Simulation summary

cobalt disilicide (Fm3̄m, #225), added Ge atom, on a Co site, having kicked out the Co atom | PBEsol + defect scattering theory (remark: not checked against measurements; less reliable, as a host atom has left its site; probably only metastable against splitting into two defects) | residual resistivity in the dilute limit 16.2 μΩ cm per at.%
Al₃Y (P6₃/mmc, #194), Cᵢ-V_Y pair | RPBE + defect scattering theory (remark: not checked against measurements; probably only metastable against splitting into two defects; another form has nearly the same energy) | residual resistivity in the dilute limit (averaged over directions) 50.5 μΩ cm per at.%
palladium monosilicide (Pnma, #62), added Si atom, on a Pd site, having kicked out the Pd atom | RPBE + defect scattering theory (remark: not checked against measurements; less reliable, as a host atom has left its site) | residual resistivity in the dilute limit (averaged over directions) 38.9 μΩ cm per at.%
triniobium aluminide (Pm3̄n, #223), Cl at a vacancy of Nb near Nb on Al's site | r2SCAN + defect scattering theory (remark: not checked against measurements; the lattice has imaginary phonons in one or more functionals; may not be converged with the cell's size; may depend on the cell's size) | residual resistivity in the dilute limit 55.8 μΩ cm per at.%
Al₅Mo (R3̄c, #167), rearranged defect originating from C_Al, starting from the Al 12c Wyckoff position | RPBE + defect scattering theory (remark: not checked against measurements; a host atom left its site as it relaxed; another form has nearly the same energy) | residual resistivity in the dilute limit (averaged over directions) 53.4 μΩ cm per at.%
Al3Hf (I4/mmm), interstitial N next to a vacancy of Al, vacancy on the 4d Al site, in a hole beside the vacant site, D022 structure | PBEsol + defect scattering theory (remark: not checked against measurements) | residual resistivity in the dilute limit (averaged over directions) 25.6 μΩ cm per at.%
dinickel silicide (Pnma, #62), P on Si's site near Si on Ni's site, replacing one 4c Ni atom whose nearest neighbor is Si at 2.29 Å | LAK + defect scattering theory (remark: not checked against measurements; another form has nearly the same energy) | residual resistivity in the dilute limit (averaged over directions) 26.5 μΩ cm per at.%
OsAl (Pm-3m), interstitial C next to a vacancy of Os | r2SCAN + defect scattering theory (remark: not checked against measurements; spin-orbit coupling would change it) | residual resistivity in the dilute limit 11.4 μΩ cm per at.%
Hf2Si (I4/mcm), interstitial O next to a vacancy of Hf | r2SCAN + defect scattering theory (remark: not checked against measurements) | residual resistivity in the dilute limit (averaged over directions) 93.0 μΩ cm per at.% | residual resistivity in the dilute limit (along a) 121 μΩ cm per at.% | residual resistivity in the dilute limit (along c) 37.3 μΩ cm per at.%
Ni₂Al₃ (P3̄m1, #164), N at a vacancy of Ni near Ni on Al's site, substituting one 2d Al atom | RPBE + defect scattering theory (remark: not checked against measurements; another form has nearly the same energy) | residual resistivity in the dilute limit (averaged over directions) 38.4 μΩ cm per at.%
Al₂Ti (Cmmm, #65), Cᵢ-V_Al pair, V_Al on Wyckoff 4j, a < b | PBEsol + defect scattering theory (remark: not checked against measurements) | residual resistivity in the dilute limit (averaged over directions) 30.6 μΩ cm per at.%
PtAl (P213), interstitial N next to a vacancy of Al | LAK + defect scattering theory (remark: not checked against measurements; only the initial slope, as a whole at.% may add far less; spin-orbit coupling would change it; only metastable, as the same atoms are lower as a pair; another form has nearly the same energy) | residual resistivity in the dilute limit 137 μΩ cm per at.%
Al6Re (Cmcm), interstitial O next to a vacancy of Al, vacancy on the 8f Al site, in a hole beside the vacant site | LAK + defect scattering theory (remark: not checked against measurements; only the initial slope, as a whole at.% may add far less) | residual resistivity in the dilute limit (averaged over directions) 74.9 μΩ cm per at.%